formula & space group & functional & result \\
\hline
rhombohedral Sn₅C₄O & R-3m & PBEsol & elastic constant C33 272.0 GPa; elastic constant C44 29.87 GPa; Poisson's ratio (Hill average) 0.337; longitudinal speed of sound in a polycrystal 5.036 km/s; transverse speed of sound in a polycrystal 2.494 km/s; elastic Debye temperature 347.4 K \\
tetragonal NpSi₃ & P4/mmm & LDA & elastic constant C33 267.7 GPa; elastic constant C44 127.6 GPa; largest spin moment on one atom 1.799 μB; Poisson's ratio (Hill average) 0.176; longitudinal speed of sound in a polycrystal 5.555 km/s; transverse speed of sound in a polycrystal 3.485 km/s \\